{"compound": "C24H12Cl6", "space_group": "P-1", "method": "TASK", "remark": "doubtful", "electron effective mass [m_0]": 2.81}
{"compound": "TaFeNi2", "space_group": "P4/mmm", "method": "LDA", "remark": "doubtful: it includes the strain energy of another functional's geometry", "enthalpy of formation [eV/atom]": -0.31}
{"compound": "Tl2RhF6", "space_group": "Fm-3m", "system": "-2% uniaxial strain along [110]", "method": "PBEsol+DMFT", "largest local d moment surviving at long times in the paramagnet [μB]": 0.055, "largest instantaneous d-shell magnetic moment [μB]": 0.947, "quasi-particle mass in units of the bare band mass": 1.010}
{"compound": "Rb4PtAs2", "space_group": "R-3m, No. 166", "system": "pressurized to 1.5 GPa", "method": "PBEsol", "volume per atom [A^3/atom]": 35.9}
{"compound": "MnNi2", "space_group": "P2_1/m, No. 11", "method": "HSE12s", "theoretical energy band gap [eV]": 0.00}
{"compound": "ordered Y2Hf1.5Zr1.5O9", "space_group": "Cm, No. 8", "system": "pressurized to 5 GPa", "method": "r2SCAN", "longest O bond length in the first coordination shell [Å]": 2.371, "dilatation ΔV/V [%]": -2.684}
{"compound": "α-Sr2CrO4", "space_group": "I4/mmm", "system": "spins up-up-down", "method": "r²SCAN-L", "average DOS within approximately ±0.4 eV of the Fermi level [states/eV per atom]": 0.452, "spin polarisation near the Fermi level [%]": 23.28, "largest local magnetic moment (spin contribution) [μB]": 1.988}
{"compound": "Ti2NiCd5", "space_group": "I4/mmm, No. 139", "method": "MACE-MPA-0 (machine-learned potential)", "G_Hill [GPa]": 29.05, "modulus of elasticity (Hill average) [GPa]": 78.01, "stiffness matrix element C11 [GPa]": 101.3, "stiffness matrix element C12 [GPa]": 76.95, "stiffness matrix element C13 [GPa]": 70.42, "stiffness matrix element C33 [GPa]": 106.1}
{"compound": "Ti4MnSe8", "space_group": "C2/m, No. 12", "method": "PBEsol", "average DOS within approximately ±0.4 eV of the Fermi level [states/eV per atom]": 0.515, "spin polarisation near the Fermi level [%]": -7.55, "largest local magnetic moment (spin contribution) [μB]": 3.322}
{"compound": "Ti2MoCu", "space_group": "Fm-3m, No. 225", "method": "RPA@r²SCAN", "enthalpy of formation [eV/atom]": -0.06}
{"compound": "In2Sn", "space_group": "Fm-3m, No. 225", "system": "fixed In2Ge cell", "method": "PBEsol", "remark": "doubtful", "average DOS within approximately ±0.2 eV of the Fermi level [states/eV per atom]": 0.202}
{"compound": "LuScNb2Si2", "space_group": "P2_1/m, No. 11", "method": "PET-OMAD-S (machine-learned potential)", "volume per atom [A^3/atom]": 18.6}
{"compound": "Zr3O5", "space_group": "C2/c, No. 15", "method": "r2SCAN", "enthalpy of formation [eV/atom]": -3.38}
{"compound": "C18H10Cl2O2Se2", "space_group": "P-1, No. 2", "system": "pressurized to 2 GPa", "method": "HSE06+D3", "remark": "doubtful", "direction-averaged hole mass mh (harmonic mean) [m_0]": 4.077}
{"compound": "Hf6Ga2Ge", "space_group": "P4/mmm, No. 123", "method": "MS2", "remark": "doubtful: it includes the strain energy of another functional's geometry", "enthalpy of formation [eV/atom]": 0.11}
{"compound": "SrLiBi", "space_group": "P-6m2, No. 187", "method": "r2SCAN", "enthalpy of formation [eV/atom]": -0.90}